Calculated properties

* Rb2AgInAs2 (Ibam): r2SCAN+rVV10 ⟨V_Bader⟩(Rb) 29.3 Å^3, ⟨V_Bader⟩(Ag) 22.0 Å^3, ⟨V_Bader⟩(In) 20.4 Å^3, ⟨V_Bader⟩(As) 35.0 Å^3